Calculations on the Ta$_{\mathrm{Hf}}$–Mg$_{\mathrm{Hf}}$ center in monoclinic hafnium dioxide (charge -2, spin 1/2, about C1 symmetry, nucleus: O with 1 Ta at 1.98 Å, 1 Hf at 2.00 Å and 1 Mg at 2.04 Å, 1.98 Å from the atom with the most spin) with hybrid DFT (HSE06) yield a ¹⁷O principal hyperfine coupling constant (smallest in magnitude) of -0.89 MHz, a ¹⁷O A-tensor eigenvalue of intermediate magnitude of 3.29 MHz, a largest-magnitude principal value of the ¹⁷O hyperfine tensor of 5.89 MHz and a core correction A$_{1c}$ to the ¹⁷O Fermi-contact hyperfine coupling of -0.94 MHz.

With hybrid DFT (HSE06), we obtain for the N$_{\mathrm{O}}$–Mg$_{\mathrm{Al}}$ center in theta-aluminium oxide (#12) (charge +1, spin 1/2, on the O site with 3 Al at a mean 1.83 Å and the Al site with 6 O at a mean 1.93 Å, about C1 symmetry, nucleus: O with 1 N at 1.38 Å and 2 Al at 1.86 to 2.23 Å, 1.38 Å from the atom with the most spin) a ¹⁷O principal hyperfine coupling constant (smallest in magnitude) of 12.0 MHz, a ¹⁷O A-tensor eigenvalue of intermediate magnitude of 14.4 MHz, a largest-magnitude principal value of the ¹⁷O hyperfine tensor of -94.7 MHz and a core correction A$_{1c}$ to the ¹⁷O Fermi-contact hyperfine coupling of 28.2 MHz.